DFT results

Q: What does PBE give for NbPtS<sub>2</sub>Se<sub>2</sub> (space group Imm2)?
A: The E<sub>form</sub> is -0.6 eV atom⁻¹.